Computed values

optB86b-vdW gives Cd2SbNbAs4 (space group Pmm2) a formation energy per atom of 0.1 eV per atom.